Simulation summary

trigonal CaAl2Si2O8 [#147]; MACE-MPA-0 (machine-learned potential); lowest optical phonon at the zone centre (negative if imaginary) 114.2 cm⁻¹
tetragonal HfZrTa2Ge2 [#107]; DFT (LDA) (remark: doubtful: it includes the strain energy of another functional's geometry); energy of formation -0.66 eV/atom
MgBe2S3 [Cc]; DFT-r2SCAN; shear modulus (Hill average) 43.07 GPa; Young's modulus (Hill average) 110.1 GPa; Poisson's ratio (Hill average) 0.278; longitudinal speed of sound in a polycrystal 7.850 km/s; transverse speed of sound in a polycrystal 4.354 km/s
tetragonal CsKTl2Pb2 [#99]; AM05 (remark: doubtful); density of states within about 0.2 eV of the Fermi level 0.369 states/eV per atom